Simulation summary

DFT-PBEsol predicts that hexagonal close-packed Pd (remark: doubtful) has a density of electronic states g(E) within roughly 0.4 eV on either side of the Fermi level of 1.737 states/eV per atom.

rev-vdW-DF2 predicts that a free-standing 2D crystal of CdSiSeTe₂ (bilayer, 180° twist, Te on top of Te) (remark: doubtful) has a density of electronic states g(E) within roughly 0.2 eV on either side of the Fermi level of 0.377 states/eV per atom.

PET-MAD-S 1.6 (machine-learned potential) gives HfTiTa2N4 (Pmm2) (1 + 1 superlattice) a cell volume per atom of 10.5 Å3/atom.

MS2 predicts that Al2SbAs (P-4m2) (1 + 1 superlattice) has a K_0 of 66 GPa.